First-principles data

We ran DFT-PBEsol on tetragonal Ni3Ta2 (P4/nmm, No. 129) (+1% isotropic strain within the (001) plane) and found that its calculated band gap is 0.00 eV.
We ran RS-DDH on orthorhombic Cl2Hg (Pnma, No. 62) (+1.5% isotropic strain within the (100) plane) and found that its calculated band gap is 5.48 eV. Experiment gives unstrained Cl2Hg (Pnma) a band gap of 4.4 eV.
We ran HSE12s on monoclinic AgAuGa4Pt2 (Pm, No. 6) and found that its calculated band gap is 0.00 eV.
When rhombohedral Ag2Cl6Zr (R-3, No. 148) is calculated with evGW@r²SCAN, the calculated band gap is 5.46 eV.